First-principles data

Crystal & Space group & Case & Functional & Remark & Result & measured \\
\hline
tetragonal Co$_2$BaPAs & I4mm & - & SevenNet-0 (machine-learned potential) & without LO-TO splitting & highest optical phonon frequency at Γ 353 cm^-1 & - \\
Co$_7$Nb$_6$ mu phase & - & +2% biaxial strain in the (0001) plane & DFT-PBEsol & - & cell length a 4.904 Å; lattice parameter c 25.31 Å; mass per unit volume 9.166 g/cc; average nearest-neighbour interatomic distance 2.492 Å; d$_{min}$(Nb–first shell) 2.578 Å; distance from niobium to the furthest atom in its first coordination sphere 3.120 Å & - \\
hexagonal WNbSi & P-62m & on the lattice of NbMnSi & DFT-PBEsol & - & average nearest-neighbour interatomic distance 2.445 Å; average distance from the W site to its 12 nearest neighbors 2.672 Å & - \\
ScGe2SbS5 & P3m1 & - & rev-vdW-DF2 & - & heat of formation -0.82 eV/atom & - \\
Co3Pt & Pm-3m & at 15 GPa & SevenNet-l3i5 (machine-learned potential) & - & lowest q = 0 optical phonon frequency ν$_{opt}$ (minus sign if imaginary) 36.58 cm^-1 & - \\
monoclinic Os$_2$P$_2$NCl & Pc & -2.25% uniaxial strain along [010] & DFT (LDA) & - & E$_{strained}$ − E$_{unstrained}$ 9.194 meV/atom; longitudinal stress in uniaxial tension (+) or compression (−) -9.678 GPa & - \\
rhombohedral CdMgTe$_2$ & R3m & - & r2SCAN+D3(BJ) & - & calculated direct gap E$_g$,dir 1.910 eV & - \\
rhombohedral CoIr$_3$Rb$_6$O$_{12}$ & R-3 & - & PBE+U & - & magnetization M 0.00 Bohr magnetons per atom & - \\
monoclinic TiZr$_6$HfN$_8$ & P2/m & +3% uniaxial strain along [010], other dimensions held & SevenNet-l3i5 (machine-learned potential) & - & E$_{strained}$ − E$_{unstrained}$ 12.65 meV/atom; longitudinal stress in uniaxial tension (+) or compression (−) 10.98 GPa & - \\
orthorhombic SnZn$_2$S$_2$Se & Imm2 & - & DFT-PBE & doubtful: it includes the strain energy of another functional's geometry & heat of formation -0.39 eV/atom & - \\
monoclinic VScCl$_8$ & P2 & on the lattice of ScNbCl8 & PBE+D3(BJ) & doubtful & hole eff. mass (directional harmonic avg.) 2.259 m_e & - \\
LiAgCoF4 & P2 & - & DFT-r2SCAN & - & magnetization M 0.21 Bohr magnetons per atom & - \\
rhombohedral LaSc$_3$O$_6$ & R3 & - & DFT-PBE & doubtful & m$_e$* 4.81 m_e & - \\
orthorhombic ReMo$_3$S$_8$ & Imm2 & -1.5% uniaxial strain along [100] & GFN1-xTB (tight binding) & doubtful: it relaxed to a cell whose proportions differ from the given one's by over 8% & near-Fermi-level density of states (DOS, window half-width ≈ 0.4 eV) 0.235 states/eV per atom; E$_{strained}$ − E$_{unstrained}$ 1.353 meV/atom; longitudinal stress in uniaxial tension (+) or compression (−) -1.667 GPa & - \\
trigonal Cd$_5$MgSe$_3$Te$_3$ & P3m1 & - & PET-OMAD-S (machine-learned potential) & - & elastic stiffness constant C$_{44}$ 10.97 GPa & - \\
hexagonal C$_3$Sn$_3$N$_8$ & P-6 & at 10 GPa & DFT-PBE & - & calculated E$_{gap}$ 0.26 eV & - \\
cubic Fe$_4$C & Pm-3m & on the lattice of Fe4N & DFT-PBEsol & - & magnetization M 1.57 Bohr magnetons per atom & - \\
trigonal Se & P3221 & - & PBE+D3(BJ) & - & total energy with respect to the C2/m structure -98.41 meV/atom & - \\
rhombohedral NbTaLi$_2$O$_6$ & R3 & - & HSE06@PBE & - & calculated E$_{gap}$ 5.46 eV & - \\
Cd6SeSTe4 & P3 & +2.4% uniaxial strain along [1-100] & PET-OMAD-S (machine-learned potential) & - & atomic volume 31.7 Å3/atom & - \\
rhombohedral BiFeO3 & R3c & at 10 GPa & PBEsol+U & - & magnetization M 0.00 Bohr magnetons per atom & BiFeO3 (perovskite): saturation moment per atom = 0.01 μB (in a saturating field, 5 K, weak ferromagnetism of canted antiferromagnet, epitaxial film, SQUID magnetometry) \\
cubic FeAl$_3$La$_4$O$_{12}$ & Im-3m & - & SevenNet-0 (machine-learned potential) & - & atomic volume 11.4 Å3/atom & - \\
BaPbZr2O6 & I-42m & - & DFT-r2SCAN & - & mass per unit volume 7.137 g/cc; average nearest-neighbour interatomic distance 2.229 Å; cell length a 5.870 Å; lattice parameter c 8.413 Å; average distance from the Pb site to its 8 nearest neighbors 2.803 Å & - \\
alpha-Ge$_3$N$_4$ & - & - & DFT (LDA) & - & atomic volume 12.0 Å3/atom & - \\